First-principles data

RbCrSnSe₄ (space group P1) (P1 ordered phase, 67% dissimilar pairs) was studied in r²SCAN, where its maximum local spin moment equals 3.129 μB and its energy relative to the ordered Pm structure equals 1.510 meV per atom.

Within TASK, PrSCl (space group P4/nmm) (strained +2.4% in shear between [110] and [001]) is found to have a maximum local spin moment of 1.880 μB.

Within rVV10, C₆H₆Cl₆FeO₉Ru₂ (space group P1̄) is found to have a maximum local spin moment of 3.409 μB.

dimanganese nitride (space group Pnnm) (under biaxial strain of +2% in the (001) plane, other dimensions fixed) was studied in HSE, where its maximum local spin moment equals 3.444 μB. As measured, unstrained Mn2N (orthorhombic, Pbcn) has an ordered moment of 1.6 μB (for Mn, 120 K).